| Formula | Symmetry | System | Functional | Remark | Result |
|---|---|---|---|---|---|
| CCCHCHCO* → CHCHCC* + CO* on Ir(100) | - | - | harmonic transition-state theory on rev-vdW-DF2 | this method missed its lab check on barriers | base-10 logarithm of the forward reaction rate constant in s⁻¹ at 200 °C 9.7; base-10 logarithm of the forward reaction rate constant in s⁻¹ at 300 °C 10.4; base-10 logarithm of the forward reaction rate constant in s⁻¹ at 400 °C 10.8; log10(k_rev/s⁻¹) at 300 °C, per site at unit coverages 1.6 |
| HfN | Fm-3m | free-standing 0.68 nm thick (100) film, 3 atomic layers | r2SCAN | - | relaxed interlayer distance between layers 1 and 2 from the top 2.239 Å; relaxed interlayer distance between layers 2 and 3 from the top 2.239 Å |
| Rh | Fm-3m | N atom adsorption on the (111) surface, unreconstructed, with the B step (close-packed, with a triangular microfacet), on the vicinal (332) surface with terraces 12.3 Å wide, one N per 8.0 Å of step, with N at the step, bonded to 1 Rh of the step's edge, 1 Rh of the terrace and 2 Rh of the step's foot | r2SCAN+rVV10 on rescaled PBEsol geometries | not checked against measurements; run without spin, though the metal is nearly magnetic | ΔE vs. lowest-energy terrace site 0.24 eV |
| MoSi2 | I4/mmm | (001) cleavage through a layer of substitutional Cu on Mo sites, C11b structure, 2.44 Cu per nm² or 1 per 4 primitive cells of the plane, neutral cell, cut between atomic planes 1.33 Å apart, with Si outermost on both sides, with Cu in the crystal before cleaving | r2SCAN | - | partial charge on copper from Bader analysis 0.00 e; nearest Cu–Si separation 2.608 Å; out-of-plane expansion at the sheet 0.00 Å |